Within r2SCAN+rVV10, cubic PtAl(110) on a fcc Au(110) substrate, coincidence cell 2 is found to have an interfacial work of separation of 2.95 J m⁻², a minimum atom–atom distance between film and substrate of 2.54 Å and a work function difference (PtAl minus Au) of -0.316 eV. Within r2SCAN+rVV10, orthorhombic MgGeN2(100) on an orthorhombic KCuO2(010) substrate, coincidence cell 3 is found to have an interfacial work of separation of 0.459 J m⁻², a minimum atom–atom distance between film and substrate of 2.14 Å and an interface dipole potential step ΔV of 1.93 eV. Within r2SCAN+rVV10, P4/mmm BaNb4O6(001) on P63/mmc Ru(10-10) is found to have an interfacial work of separation of 2.78 J m⁻², a minimum atom–atom distance between film and substrate of 2.18 Å and a work function difference (BaNb4O6 minus Ru) of -1.77 eV. hexagonal TiB2(10-12) on a cubic TaN(100) substrate was studied in r2SCAN+rVV10, where its interfacial work of separation equals 4.42 J m⁻², its minimum atom–atom distance between film and substrate equals 2.10 Å and its work function difference (TiB2 minus TaN) equals 0.359 eV. layered LiNbO2(0001) on an orthorhombic RuSb2(010) substrate was studied in r2SCAN+rVV10, where its interfacial work of separation equals 0.709 J m⁻², its minimum atom–atom distance between film and substrate equals 2.78 Å and its interface dipole potential step ΔV equals -3.13 eV. Within r2SCAN+rVV10, Fm-3m Rh(111) on P-3m1 AgScSe2(10-12) (remark: this method failed a lab check: work of separation) is found to have an interfacial work of separation of 2.06 J m⁻². cubic CdSe(110) on a rhombohedral Cs2O(0001) substrate, coincidence cell 2 was studied in r2SCAN+rVV10, where its interfacial work of separation equals 0.307 J m⁻², its minimum atom–atom distance between film and substrate equals 3.55 Å and its interface dipole potential step ΔV equals 2.51 eV. orthorhombic SrBi2Ta2O9(100) on a tetragonal ZnGa2Se4(100) substrate was studied in r2SCAN+rVV10, where its interfacial work of separation equals 0.790 J m⁻², its minimum atom–atom distance between film and substrate equals 1.92 Å and its interface dipole potential step ΔV equals -0.592 eV. Within r2SCAN+rVV10, rhombohedral Al2O3(01-12) on an orthorhombic AlGaN2(010) [wurtzite (10-10)] substrate is found to have an interfacial work of separation of 1.26 J m⁻², a minimum atom–atom distance between film and substrate of 1.94 Å and an interface dipole potential step ΔV of -0.154 eV. tetragonal RbN3(001) on a cubic Ge(100) substrate was studied in r2SCAN+rVV10, where its interfacial work of separation equals 0.596 J m⁻², its minimum atom–atom distance between film and substrate equals 2.06 Å and its interface dipole potential step ΔV equals -0.770 eV. Fm-3m Au(110) on P-3m1 CaZn2As2(0001) was studied in r2SCAN+rVV10 (remark: this method failed a lab check: work of separation), where its interfacial work of separation equals 1.50 J m⁻². Within r2SCAN+rVV10, cubic SrF2(110) on an orthorhombic AlInN2(100) [wurtzite (11-20)] substrate is found to have an interfacial work of separation of 1.05 J m⁻², a minimum atom–atom distance between film and substrate of 1.78 Å and an interface dipole potential step ΔV of -2.60 eV. Within r2SCAN+rVV10, P63/mmc MoTe2(0001) on P4/nmm LiOH(001) is found to have an interfacial work of separation of 0.221 J m⁻², a minimum atom–atom distance between film and substrate of 2.62 Å and an interface dipole potential step ΔV of 0.275 eV. Within r2SCAN+rVV10, tetragonal W5Si3(101) on an orthorhombic Cu3Sn(100) substrate is found to have an interfacial work of separation of 2.97 J m⁻², a minimum atom–atom distance between film and substrate of 2.43 Å and a work function difference (W5Si3 minus Cu3Sn) of 0.0542 eV. Al3Sc(111) on a LaAlO3(10−10) substrate was studied in r2SCAN+rVV10 (remark: this method failed a lab check: a work of adhesion's change between two substrates), where its interfacial work of separation equals 1.04 J m⁻², its adhesion work (no more than twice the surface energy of the metal) equals 1.04 J m⁻² and its contact angle θ equals 108 °. Pm-3m BaSnO3(100) on I-42d CuGaTe2(110), fit 2 was studied in r2SCAN+rVV10, where its interfacial work of separation equals 0.913 J m⁻², its minimum atom–atom distance between film and substrate equals 1.90 Å and its interface dipole potential step ΔV equals -0.521 eV. Pa-3 PdAs2(100) on Fm-3m CaSe(100) was studied in r2SCAN+rVV10 (remark: this method failed a lab check: work of separation), where its interfacial work of separation equals 0.608 J m⁻². cubic TiN(100) on a cubic CuI(100) substrate was studied in r2SCAN+rVV10 (remark: this method failed a lab check: work of separation), where its interfacial work of separation equals 0.781 J m⁻². Within r2SCAN+rVV10, antifluorite Na2O(111) on a tetragonal CuGaSe2(101) substrate, coincidence cell 2 is found to have an interfacial work of separation of 0.576 J m⁻², a minimum atom–atom distance between film and substrate of 1.84 Å and an interface dipole potential step ΔV of -1.96 eV. Within r2SCAN+rVV10, P63/mmc Hf3Al3C5(0001) on F-43m CdS(110) (remark: this method failed a lab check: work of separation) is found to have an interfacial work of separation of 1.71 J m⁻². Within r2SCAN+rVV10, tetragonal CuInS2(110) on a cubic GaAs(110) substrate is found to have an interfacial work of separation of 1.43 J m⁻², a minimum atom–atom distance between film and substrate of 2.35 Å and an interface dipole potential step ΔV of 0.114 eV. F-43m TiPtGe(100) on P-1 Nb2Se9(001) was studied in r2SCAN+rVV10, where its interfacial work of separation equals 2.19 J m⁻², its minimum atom–atom distance between film and substrate equals 2.39 Å and its interface dipole potential step ΔV equals -0.784 eV. Within r2SCAN+rVV10, tetragonal Zr2Si(101) on a cubic La(111) substrate is found to have an interfacial work of separation of 2.56 J m⁻², a minimum atom–atom distance between film and substrate of 3.01 Å and a work function difference (Zr2Si minus La) of -0.0534 eV. hexagonal ZnO(11-20) on an orthorhombic AlInN2(100) [wurtzite (11-20)] substrate, coincidence cell 3 was studied in r2SCAN+rVV10, where its interfacial work of separation equals 3.60 J m⁻², its minimum atom–atom distance between film and substrate equals 1.85 Å and its interface dipole potential step ΔV equals -0.382 eV. cubic Lu2O3(100) on a monoclinic BiVO4(010) substrate was studied in r2SCAN+rVV10, where its interfacial work of separation equals 1.49 J m⁻², its minimum atom–atom distance between film and substrate equals 2.08 Å and its interface dipole potential step ΔV equals -0.163 eV. Within r2SCAN+rVV10, P2/c MgWO4(010) on P42/mnm ZnSb2O6(100) is found to have an interfacial work of separation of 0.787 J m⁻², a minimum atom–atom distance between film and substrate of 2.02 Å and an interface dipole potential step ΔV of -0.764 eV. P21/c SrNb2O6(010) on Fd-3m Si(110) was studied in r2SCAN+rVV10, where its interfacial work of separation equals 1.42 J m⁻², its minimum atom–atom distance between film and substrate equals 1.72 Å and its interface dipole potential step ΔV equals -1.70 eV. Within r2SCAN+rVV10, perovskite KMgH3(110) on a cubic Si(110) substrate is found to have an interfacial work of separation of 1.76 J m⁻², a minimum atom–atom distance between film and substrate of 1.52 Å and an interface dipole potential step ΔV of -2.09 eV. Within r2SCAN+rVV10, chalcopyrite-type CuPN2(101) on a cubic KBr(100) substrate is found to have an interfacial work of separation of 0.683 J m⁻², a minimum atom–atom distance between film and substrate of 2.37 Å and an interface dipole potential step ΔV of 1.36 eV. Within r2SCAN+rVV10, Pm-3m TaIr3(111) on P63/mmc Sc2O2S(0001) (remark: this method failed a lab check: work of separation) is found to have an interfacial work of separation of 1.40 J m⁻². Within r2SCAN+rVV10, cubic CoGa(111) on a fcc Cu(110) substrate, coincidence cell 4 is found to have an interfacial work of separation of 3.92 J m⁻², a minimum atom–atom distance between film and substrate of 2.32 Å and a work function difference (CoGa minus Cu) of -0.0239 eV. Within r2SCAN+rVV10, cubic YIr2(111) on a hexagonal Ru(0001) substrate is found to have an interfacial work of separation of 4.01 J m⁻², a minimum atom–atom distance between film and substrate of 2.59 Å and a work function difference (YIr2 minus Ru) of -1.63 eV.